orthorhombic Hf0.5Zr0.5O2 between TiN(111) electrodes, Zr atom (bonded to 7 O at 2.02 to 2.41 Å; 4.0 Å from the defect's centre; 2.7 Å into the orthorhombic Hf0.5Zr0.5O2 from the electrode's outer plane that the polarization points towards) at Cl on O's site (1.6 Å into the orthorhombic Hf0.5Zr0.5O2 from the electrode's outer plane that the polarization points towards) in a stack; r2SCAN ΔSCF (remark: atoms' shifts narrowly missed their lab check; one small model of the interface; includes a wider rearrangement of the stack; atoms move off their sites; the stack's own moments are left out; a final state screened by an electron from the metal, up to 1 eV under the poorly screened one; the oxide's binding energies are probably too high); difference of the Zr 3d binding energy from that of gaseous ZrF4 (the solid's counted from the Fermi level, and the gas's from the vacuum level): -9.21 eV